First-principles data

crystal & functional & remark & activation barrier relative to the adsorbed reactant [eV] \\
\hline
O-transfer step from adsorbed CCHCHCCHC(C)O to the Rh(211) surface, CCHCHCCHC(C)O* → CCHCHCCHCC* + O* & rev-vdW-DF2 & this method missed its lab check & 0.83 \\